Computed values

Formula	System	Theory	Remark	Result
gas-phase reaction HfCpMe3 → HfCpMe2 + Me	-	a collision-limit estimate on CCSD(T)//PBE0-D3(BJ)	not checked against measurements	log10 of an upper bound on the high-pressure rate constant in s⁻¹ (200 °C) -16.6; log10 of an upper bound on the high-pressure rate constant in s⁻¹ (300 °C) -10.4; log10 of an upper bound on the high-pressure rate constant in s⁻¹ (400 °C) -6.1
hydrogenated amorphous silicon, with 10% H (modelled as H12Si108)	one CH4 molecule, at one cell's lowest site, centred 2.53 Å from the nearest atom of the undisturbed glass, closest contact H to H 2.21 Å, at rest	r2SCAN+rVV10	a learned potential made the glass	harmonic wavenumber of the guest with the glass held still (13th highest mode) 150 cm-1; harmonic wavenumber of the guest with the glass held still (14th highest mode) 130 cm-1; harmonic wavenumber of the guest with the glass held still (15th highest mode) 90 cm-1